DFT results

| crystal | symmetry | theory | result |
|---|---|---|---|
| orthorhombic Au$_{2}$NaPSe$_{4}$ | I222 | r2SCAN+rVV10 | nearest neighbours (P–Se) 2.24 Å; nearest neighbours (Au–Se) 2.44 Å; nearest neighbours (Na–Se) 2.91 Å |
| tetragonal InIrNi$_{2}$B | P4/mmm | DFT-r2SCAN | nearest neighbours (Ni–B) 1.97 Å; nearest neighbours (Ir–B) 2.02 Å; nearest neighbours (Ir–In) 2.79 Å |
| monoclinic CeLa$_{2}$N$_{3}$ | C2/c | DFT-r2SCAN | nearest neighbours (Ce–N) 2.49 Å; nearest neighbours (La–N) 2.60 Å |
| monoclinic Ga$_{2}$CuBa$_{3}$ | C2/c | DFT-r2SCAN | nearest neighbours (Cu–Ga) 2.41 Å; nearest neighbours (Ba–Cu) 3.27 Å |
| tetragonal Sn$_{6}$Ru$_{4}$Sm | I-42m | DFT-r2SCAN | nearest neighbours (Ru–Sn) 2.58 Å; nearest neighbours (Sm–Ru) 3.28 Å |
| triclinic C$_{12}$H$_{11}$AgF$_{3}$N$_{3}$O$_{3}$S$_{2}$ | P-1 | r2SCAN+rVV10 | nearest neighbours (C–H) 1.08 Å; nearest neighbours (C–N) 1.32 Å; nearest neighbours (C–F) 1.34 Å; nearest neighbours (O–S) 1.45 Å; nearest neighbours (C–S) 1.75 Å; nearest neighbours (Ag–N) 2.15 Å |
| rhombohedral PdNi$_{2}$Ca | R-3m | DFT-r2SCAN | nearest neighbours (Ni–Ni) 2.49 Å; nearest neighbours (Ni–Pd) 2.54 Å; nearest neighbours (Ca–Ni) 2.90 Å; nearest neighbours (Ca–Pd) 2.90 Å |
| MgZr2Zn3 | P4/mmm | DFT-r2SCAN | nearest neighbours (Mg–Zn) 2.82 Å; nearest neighbours (Zr–Zn) 2.92 Å |
| monoclinic FeSrKCl$_{5}$ | C2/c | r2SCAN+U+rVV10 | nearest neighbours (Fe–Cl) 2.32 Å; nearest neighbours (Sr–Cl) 2.77 Å; nearest neighbours (K–Cl) 3.01 Å |
| cubic PtRhYCa | F-43m | DFT-r2SCAN | nearest neighbours (Ca–Pt) 2.97 Å; nearest neighbours (Ca–Rh) 2.97 Å; nearest neighbours (Y–Rh) 2.97 Å |
| orthorhombic WIn$_{2}$O$_{6}$ | Pnnm | DFT-r2SCAN | nearest neighbours (W–O) 1.88 Å; nearest neighbours (In–O) 2.09 Å |
| monoclinic AlBiSe | P2$_{1}$/m | r2SCAN+rVV10 | nearest neighbours (Al–Se) 2.45 Å; nearest neighbours (Bi–Al) 2.72 Å |